Computed values

[r²SCAN] orthorhombic TlI3(010) [Pnma], film thickness 9.3 Å: calculated direct gap Eg,dir = 1.652 eV
[r²SCAN] monoclinic Ga5AlAs2Sb4 [Cm], neutral Ga vacancy (site 5 of 5), 36-atom host supercell: average outward relaxation of the first-neighbor shell around the defect = -0.268 Å, largest atomic shift in the host crystal = 0.395 Å